Task: estimate the r2SCAN+rVV10 result for cation-deficient wurtzite AlN with 4.17% of cation sites vacant to compensate Si on 12.5% of cation sites (fully relaxed, single Al40Si6N48 SQS).
Answer: volume per cation site 20.42 Å³, c/a ratio 1.602 and mean internal parameter u 0.3822

Q: What does r2SCAN+rVV10 give for HfO2 (Pca2₁) doped with Ti at 6.25% of the cation sublattice (film orientation (001), -3% biaxial strain, Hf30Ti2O64 simulation cell, one quasi-random structure)?
A: The volume per cation site is 31.50 Å³, the mean polar displacement of the anions from their fluorite sites is 0.311 Å and the mean in-plane stress (positive if tensile) is -16.1 GPa.

Q: What does r2SCAN+rVV10 give for zincblende AlN with 4.17% La cation substitution (fully relaxed, single Al46La2N48 SQS)?
A: The volume per cation site is 21.51 Å³.

Q: What does r2SCAN+rVV10 give for polar orthorhombic (Pca21) ZrO2 with Ge on 6.25% of the cation sites (clamped to the polar phase's (001) plane at +3% biaxial strain, in its own lowest orientation, one quasi-random Zr30Ge2O64 cell)?
A: The volume per cation site is 35.10 Å³ and the mean in-plane stress (positive if tensile) is 6.8 GPa.

Task: estimate the r2SCAN+rVV10 result for HfO2 in the antipolar Pbca structure with a cation-site Ce doping level of 6.25% (in-plane cell vectors of the polar phase's (111) plane scaled by +2% biaxial strain, own orientation of lowest energy, one special quasi-random Hf30Ce2O64 cell).
Answer: volume per cation site 34.22 Å³ and mean in-plane stress (positive if tensile) 8.1 GPa

Q: What does r2SCAN+rVV10 give for polar o-HfO2 with 3.12% of the cations replaced by Ca and 1.56% of the O sites left vacant as compensation ((111) film biaxially strained by +2%, one Hf31CaO63 SQS, P reversal in 32 f.u., lowest path found, path unconstrained)?
A: The volume per cation site (at the transition state) is 33.86 Å³ and the computed band gap (at the transition state) is 4.4 eV.

Q: What does r2SCAN+rVV10 give for wurtzite GaN with Mg on 16.7% of the cation sites and Nb on 8.33% of the cation sites (stress-free, one quasi-random Ga36Mg8Nb4N48 cell, uniform polarization reversal through the layered hexagonal structure)?
A: The volume per cation site (at the transition state) is 22.57 Å³, the c/a ratio (at the transition state) is 1.348 and the computed band gap (at the transition state) is 1.1 eV.

Task: estimate the r2SCAN+rVV10 result for Lu,Nb-codoped polar orthorhombic ZrO2 (Pca2₁) with 6.25% Lu and 6.25% Nb on the cation sites (zero stress, single Zr28Lu2Nb2O64 SQS, homogeneous polarization switching via Pbcm, O ions crossing the cation planes).
Answer: volume per cation site (at the transition state) 33.07 Å³ and computed band gap (at the transition state) 3.7 eV

Task: estimate the r2SCAN+rVV10 result for O-deficient, Ba-doped monoclinic HfO2 (P21/c), 3.12% of cation sites holding Ba and 1.56% of O sites empty for charge neutrality (in-plane cell vectors of the polar phase's (111) plane scaled by -2% biaxial strain, own orientation of lowest energy, one special quasi-random Hf31BaO63 cell) (remark: the monoclinic phase is strongly distorted).
Answer: volume per cation site 34.41 Å³ and mean in-plane stress (positive if tensile) -3.1 GPa

Task: estimate the r2SCAN+rVV10 result for polar orthorhombic (Pca21) Hf0.5Zr0.5O2 ((011) film at -3% biaxial strain, one quasi-random Hf16Zr16O64 cell).
Answer: volume per cation site 32.46 Å³, mean polar displacement of the anions from their fluorite sites 0.300 Å and mean in-plane stress (positive if tensile) -12.2 GPa

Task: estimate the r2SCAN+rVV10 result for rock salt GaN with Er on 41.7% of the cation sites (stress-free, one quasi-random Ga28Er20N48 cell).
Answer: volume per cation site 23.85 Å³

Q: What does r2SCAN+rVV10 give for Si-doped t-Hf0.5Zr0.5O2 (P42/nmc, 6.25% Si on cation sites) (in-plane cell vectors of the polar phase's (111) plane scaled by +2% biaxial strain, own orientation of lowest energy, one special quasi-random Hf15Zr15Si2O64 cell) (remark: the tetragonal cell is distorted, and is tetragonal only on average)?
A: The volume per cation site is 33.74 Å³ and the mean in-plane stress (positive if tensile) is 2.3 GPa.